Simulation summary

When In2S2Se (I41md, No. 109) is calculated with DSH, the computed max. energy gap near EF is 3.548 eV and the computed energy gap between occupied and unoccupied states is 3.548 eV.

When the point defect Pd_Ru in Ru3Pt (P63/mmc, No. 194) (substitution level 1/18) is calculated with r²SCAN, the energy of substitution is 0.4 eV.

We ran MS-B86bl on W substituting for In in antiperovskite Sc3InN (Pm-3m) (1 in 8) (remark: doubtful: it includes the strain energy of another functional's geometry) and found that its energy of substitution is 3.0 eV.

We ran MS-B86bl on BaZnGe (P63/mmc, No. 194) (remark: doubtful: it includes the strain energy of another functional's geometry) and found that its formation energy per atom is -0.5 eV atom⁻¹.

When Au3In2Bi (Cmcm, No. 63) is calculated with SevenNet-l3i5 (machine-learned potential), the lowest ω_opt(Γ) (< 0 if imaginary) is 36.48 cm⁻¹.

When the (11-20) surface of SrZn2F6 (P-31m) (8.0 Å film) is calculated with optB88-vdW, the electron affinity is 3.8 eV.

When B20 PtAl is calculated with SevenNet-0 (machine-learned potential), the average volume per atom is 15 Å^3/atom.

We ran r²SCAN on La3Co3Bi (P63/m, No. 176) (remark: doubtful) and found that its magnetization M is 0.4 μB/atom.

We ran PBEsol+D3(BJ) on a Na2TlPO4(100) slab (I-42m, No. 121) (slab thickness = 11.2 Å) and found that its ionization potential (IP) is 5.4 eV.

We ran HISS on a ZrTiAs(100) slab (I4/mmm, No. 139) (slab thickness = 7.5 Å) and found that its electronic DOS in a window of about ±0.2 eV centered on the Fermi energy is 0.662 states/eV per atom.

When the point defect Mn_Al in Pd2Al (Pnma, No. 62) (substitution level 1/8) is calculated with HSE (remark: doubtful: it includes the strain energy of another functional's geometry), the energy of substitution is 1.3 eV.

We ran vdW-DF-cx on the point defect Bi_Te (site 3 of 7) in ordered Sn0.25Ge0.75Se0.125Te0.875 (P1, No. 1) (substitution level 1/14) and found that its computed max. energy gap near EF is 0.240 eV and its computed energy gap between occupied and unoccupied states is 0.000 eV.

When Sn4OF6 (P212121, No. 19) is calculated with HSE, the computed minimum direct band gap is 4.525 eV.

When the neutral vanadium self-interstitial in Ta2NbVO10 (Amm2, No. 38) (28 atoms per supercell) is calculated with SCAN, the computed energy gap between occupied and unoccupied states is 0.936 eV.

We ran r²SCAN on the point defect Cu_Ga in alpha-Ga2O3 (R-3c, No. 167) (substitution level 1/16) and found that its total spin moment ms of the cell is 2 μ_B and its maximum local spin moment is 1.026 μ_B.

When Ti3ZnC2 (P63/mmc) is calculated with GAM, the electronic DOS in a window of about ±0.4 eV centered on the Fermi energy is 0.519 states/eV per atom.

We ran GGA-PBEsol on the point defect Ag_Mg (site 1 of 2) in Mg3HfAu4 (P4/mmm, No. 123) (substitution level 1/12) and found that its electronic DOS in a window of about ±0.4 eV centered on the Fermi energy is 0.452 states/eV per atom.

When Cs2Cd2SnTe4 (C2/m, No. 12) is calculated with GGA-PBEsol, the computed minimum direct band gap is 1.234 eV.

We ran HSE12 on a sheet of Sn3Ge2Se10 (C2/m) (2 layers) and found that its electron affinity is 5.4 eV.

We ran BEEF-vdW on a Sr2As(100) slab (I4/mmm, No. 139) (slab thickness = 9.5 Å) and found that its computed Eg is 0.0 eV.

When Pt2Ni8Ga (C2/m, No. 12) is calculated with MACE-MPA-0 (machine-learned potential), the B0 is 200 GPa.

We ran HSE on V substituting for Mo in a sheet of Cu2MoSe4 (1 in 4) and found that its electron affinity is 5.7 eV.

We ran GGA-PBEsol on a Fe3Al2(100) slab (Fdd2, No. 43) (slab thickness = 4.3 Å) (remark: doubtful: the cell's symmetry or starting geometry may have kept it from a lower structure) and found that its work function φ is 4.6 eV.

We ran r2SCAN+D3(BJ) on Mg6GaSn (P4/mmm) and found that its electronic DOS in a window of about ±0.4 eV centered on the Fermi energy is 0.346 states/eV per atom.